Calculated properties

Within r²SCAN+rVV10, AuSbO₄ [No. 65] is found to have an occupation n_5d per Au atom of 8.7, an Au 5d-band center vs. VBM (occupied states) of -3.68 eV, an occupation n_5s per Sb atom of 0.7, a Sb 5s-band center vs. VBM (occupied states) of -8.54 eV, an occupation n_5p per Sb atom of 1.1 and a Sb 5p-band center vs. VBM (occupied states) of -4.97 eV.

Within r²SCAN+rVV10, Ag2AuSbTe4 [P2/m] is found to have an occupation n_5p per Sb atom of 2.8, an occupation n_5s per Te atom of 1.9, an occupied Te 5s band center relative to the Fermi level of -11.58 eV, an occupation n_5p per Te atom of 4.4 and an occupied Te 5p band center relative to the Fermi level of -3.18 eV.